When the initial uptake of B2H6 with no inhibitor on bare Si(100), with buckled dimers (p(2×2)) versus methylated amorphous SiO2 (a model of SiOCH), with 2.8 Si-CH3 and 1.4 OH per nm² (precursor pressure of 10 Pa) is calculated with transition-state theory on optB88-vdW//r2SCAN+rVV10 (no better than guessing on published processes) (remark: r2SCAN+rVV10 missed its lab check on sticking probabilities; first steps on ideal surfaces, not a film's selectivity; one patch of a glass that a learned potential made; the limits are for a further step that takes 1 s or no time; the slab may have a lower form; this approach missed its lab check on selectivity; uptake on bare Si may be too low), the lower limit of the log10 uptake rate ratio (bare Si/SiOCH) at 400 °C is 4.4, the lower limit of the log10 uptake rate ratio (bare Si/SiOCH) at 500 °C is 2.1, the lower limit of the log10 uptake rate ratio (bare Si/SiOCH) at 600 °C is 0.4, the upper limit on the base-10 logarithm of the ratio of precursor uptake rates on bare silicon versus SiOCH at 400 °C is 7.0, the upper limit on the base-10 logarithm of the ratio of precursor uptake rates on bare silicon versus SiOCH at 500 °C is 6.0 and the upper limit on the base-10 logarithm of the ratio of precursor uptake rates on bare silicon versus SiOCH at 600 °C is 5.2.